Calculated properties

crystal & symmetry & method & result \\
\hline
Cs2CrI4 & P21/m, No. 11 & r²SCAN+rVV10 & volume 46 Å³ per atom \\
LuB3O6 & C2, No. 5 & r2SCAN & net moment 0.0 μB per atom \\
ScPt2Si & Cmcm, No. 63 & the RPA on formation and cohesion (on PBEsol's orbitals) & formation energy by the RPA -1.16 eV per atom \\
Ta2Nb3Si2B & Ima2, No. 46 & PBE & density 9.68 g/cm³; energy above competing phases 20 meV/atom; cohesive energy 7.24 eV/atom; states at Fermi level 0.21 per eV per atom \\
Y13Rh4Sb9Te4 & P-1, No. 2 & r2SCAN & volume 28 Å³ per atom \\
Al2Se3 & Cc, No. 9 & HSEsol & net moment 0.0 μB per atom \\
defect chalcopyrite HgGa2Se4 & I-4, No. 82 & HSEsol & net moment 0.0 μB per atom \\
GaSbO4 & I41md & r²SCANh & volume 11 Å³ per atom \\
WFeC & Pnma, No. 62 & r2SCAN & net moment 0.0 μB per atom \\
TiFeCoSi & F-43m, No. 216 & r2SCAN & energy of formation -0.6 eV per atom \\
L12 NiPt3 & Pm-3m, No. 221 & r2SCAN & volume 14 Å³ per atom \\
Y2Cr2O7 & I41/a, No. 88 & HSE06 & net moment 0.4 μB per atom \\